First-principles data

Fr₂AgBiBr₃Cl₃ (#42); r2SCAN meta-GGA; average distance between Br and its 2 nearest neighbours: 2.840 Å
ordered PtI₁.₂₅Br₀.₇₅ (#1); r2SCAN meta-GGA; average distance between Br and its 2 nearest neighbours: 2.470 Å
RbScGeBr5Cl (P1); r2SCAN meta-GGA; average distance between Br and its 2 nearest neighbours: 2.728 Å
Rh₂Cl₂IBr₃ (#1); HSE06+D3; average distance between Br and its 2 nearest neighbours: 2.478 Å